First-principles data

Li$_{2}$TlBiBr$_{6}$ in R$\bar{3}$, #148; GAM; lowest zone-center optical phonon frequency (negative if imaginary) 26.10 cm-1
NbNi$_{6}$Si in P$\bar{6}$m2, #187, constrained to the NbNi$_{6}$Ga lattice; r²SCAN+rVV10; N(E) within ~0.2 eV of E$_{F}$ 0.407 states/eV per atom
NaCaLuF6 in P3; PBEsol; incompressibility 88 GPa
Mg5S3Te2 in I-4m2; MVS; m$_{h}$* (harmonic average over directions) 0.756 m_0
Sn$_{3}$GeSi$_{2}$ in Imm2, #44; PBEsol; V/N 27.4 Å³ per atom
MgY$_{2}$F$_{8}$ in C2/m, #12, +3% [010] uniaxial strain, lateral dimensions fixed; r²SCAN+D3(BJ)-ATM; static k value 8.8
CsPbSb in P6$_{3}$mc, #186; MGGAC; m$_{h}$* (harmonic average over directions) 0.428 m_0
Mg4TeSe3 in Pm-3m; HSE06; calculated minimum vertical band gap 2.004 eV
TaMnIrAl in F-43m, +1.5% uniaxial strain along [111]; LAK; V/N 14.5 Å³ per atom
AlBN2 in P-4m2, at 5 GPa; r2SCAN; calculated minimum vertical band gap 3.698 eV
BaRuNiAs2 in I-4m2; HSE06; incompressibility 85 GPa
fluorite-type PtAl$_{2}$ in Fm$\bar{3}$m, #225, under uniaxial strain of -3.6% in the [001] direction; OFR2; N(E) within ~0.2 eV of E$_{F}$ 0.393 states/eV per atom; average Fermi velocity 9.777 10⁵ m/s; total energy per atom referenced to zero strain 7.140 meV atom⁻¹; tension-positive uniaxial stress -3.892 GPa
Ba$_{2}$NiCu in R3m, #160, constrained to the Ba$_{2}$PtCu lattice; PBEsol; N(E) within ~0.2 eV of E$_{F}$ 0.950 states/eV per atom; average Fermi velocity 2.911 10⁵ m/s; free-carrier plasma energy averaged over all directions 3.117 eV; ω$_{p}$ (basal plane) 3.188 eV; intraband plasma frequency ω$_{p}$ (E ∥ c) 2.971 eV; orientation-averaged ρλ product 18.33 10⁻¹⁶ Ω m²
CsLaO$_{2}$ in P6$_{3}$/mmc, #194; rSCAN; calculated minimum vertical band gap 3.367 eV
rock-salt GaTe in Fm$\bar{3}$m, #225, +2.25% (001) biaxial strain; optPBE-vdW; N(E) within ~0.2 eV of E$_{F}$ 0.496 states/eV per atom; average Fermi velocity 9.143 10⁵ m/s; total energy per atom referenced to zero strain 5.549 meV atom⁻¹; average in-plane stress (tensile positive) 1.542 GPa
PdGeTe in Pmn2$_{1}$, #31; r²SCAN+SOC; enthalpy of formation -0.28 eV per atom
As3O4I in P4/mmm; MACE-MPA-0 (machine-learned potential); lowest zone-center optical phonon frequency (negative if imaginary) -159.6 cm-1
TaB$_{4}$ in P6$_{3}$/mmc, #194; PBEsol; lowest zone-center optical phonon frequency (negative if imaginary) 96.58 cm-1; e-ph resistivity at room temperature (I ∥ ab) 26.07 uOhm cm; phonon-induced electrical resistivity in the c direction at room temperature 6.596 uOhm cm; λ$_{ep}$ 0.435; electron mean free path (EMFP) at room temperature 8.569 nm
MgBiAsO$_{4}$ in Cm, #8; r2SCAN; V/N 14.4 Å³ per atom
LaTi$_{2}$CoIr in Cmcm, #63; LDA; N(E) within ~0.4 eV of E$_{F}$ 0.900 states/eV per atom
VSSe in P3m1; rVV10; lowest zone-center optical phonon frequency (negative if imaginary) 15.47 cm-1
YSbO$_{2}$S in P3m1, #156; LDA; V/N 15.9 Å³ per atom
MoPt$_{2}$Co in P4/mmm, #123; AM05 (remark: doubtful: it includes the strain energy of another functional's geometry); enthalpy of formation -0.18 eV per atom
Hg$_{2}$SeTe in Pmc2$_{1}$, #26, constrained to the Cd$_{2}$SeTe lattice; HSE06; calculated bandgap energy 0.00 eV
YCuMnGe2 in I-4m2, +0.75% uniaxial strain along [110]; r2SCAN; mean transverse strain ε$_{trans}$ -0.202 %
Ag2SiS2Te in Imm2; PBEsol (remark: without LO-TO splitting); highest optical phonon frequency at Γ 536 cm-1
Cs$_{2}$TiCl$_{4}$Br$_{2}$ in C2/m, #12; PBEsol (remark: without LO-TO splitting); highest optical phonon frequency at Γ 322 cm-1
Rb2IBrF2 in Cmcm; AM05 (remark: doubtful: it includes the strain energy of another functional's geometry); E$_{mix}$ (ref. RbBrF and RbIF, both I4/mmm) -12.63 meV atom⁻¹
Pt3Au6ZnHg2 in Cmm2, +2% biaxial strain in the (100) plane, other dimensions held; PBEsol; lowest zone-center optical phonon frequency (negative if imaginary) 35.73 cm-1
TiW5Si4 in P4/mmm; BEEF-vdW; enthalpy of formation 0.07 eV per atom
CaCd$_{3}$Zn in I4mm, #107; BEEF-vdW; N(E) within ~0.2 eV of E$_{F}$ 0.499 states/eV per atom
Ni$_{5}$GeGa in P4/mmm, #123; PET-OMat-S (machine-learned potential); enthalpy of formation -0.17 eV per atom